Simulation summary

## TiTa2V2B6 (Cmmm, #65)
r2SCAN meta-GGA results
Ti 3d partial density of states at the Fermi level per eV per Ti atom: 0.38
Ta 5d partial density of states at the Fermi level per eV per Ta atom: 0.30
V 3d partial density of states at the Fermi level per eV per V atom: 0.64
B 2p partial density of states at the Fermi level per eV per B atom: 0.044